First-principles data

Ga-on-Si substitutional defect near the amorphous SiO2/amorphous InGaZnO4 heterointerface, a-SiO2 side, 5.7 Å from interface 1, site with 4 O nearest neighbors by HSE06 (remark: one site in one model; shallow levels aren't counted) => equilibrium trap charge state with EF at Ev of a-InGaZnO4 1 e, q at EF = E_CBM of amorphous InGaZnO4 -1 e
Zn on Al's site near the interface of amorphous Al2O3 on amorphous InGaZnO4, 0.0 Å into the amorphous InGaZnO4 from interface 1, at a site bonded to 5 O by r²SCAN (remark: one site in one model; shallow levels aren't counted) => equilibrium trap charge state with EF at Ev of a-InGaZnO4 1 e, q at EF = E_CBM of amorphous InGaZnO4 -1 e